Computed values

At the GGA-PBE level, Al3InN4 in Amm2 (Imm2 order) shows a volume of 11.9 Å³ per atom.
At the BLYP level, alpha-Cl9Cs3Sb2 in #150 (-2.25% equibiaxial strain in (11-20), other strain components zero) shows a hole mass (harmonic mean over directions) of 0.962 m_e.
At the GGA-PBE level, CoFeO8W2 in #3 shows a net magnetic moment of 0.58 μB per atom.
According to GGA-PBE, Mn2Pd in #164 (remark: doubtful) has a density of 9.680 g/cm³, a mean distance to the nearest neighbour of 2.449 Å, a lattice constant a of 2.603 Å, a lattice constant c of 6.323 Å and a mean distance from the Mn site to its 12 nearest neighbours of 2.570 Å.
According to PET-MAD-S 1.6 (machine-learned potential), 211 MAX phase AlCNb2 (pressurized to 3 GPa) (remark: without LO-TO splitting) has a highest zone-center phonon frequency of 627 cm⁻¹.
At the GGA-PBE level, AlGaInN4Sc in #1 (56% unlike-species pairs, P1 ordering) shows an energy relative to the Pm order of -1.314 meV/atom.
At the revPBE level, a sheet of Bi2InSb3Te9 (remark: doubtful: it includes the strain energy of another functional's geometry) shows a formation energy of -0.18 eV per atom.
According to r2SCAN meta-GGA, KCdSb in P4/nmm (+3% biaxial strain in the (001) plane) has a theoretical band gap of 0.00 eV.
At the GGA-PBEsol level, Pb4Se3Te in #221 (under uniaxial strain of -2.4% in the [111] direction) shows an energy relative to the unstrained cell of 1.920 meV/atom and a uniaxial stress, positive in tension of -0.915 GPa.
At the GGA-PBEsol level, Bi2Se4Sn in #69 shows a volume of 28.3 Å³ per atom.
At the SevenNet-0 (machine-learned potential) level, HgRuPBi in R3m shows a formation energy of -0.03 eV per atom.
According to GGA-PBEsol, Si7Sn3 in #119 has a formation energy of 0.12 eV per atom.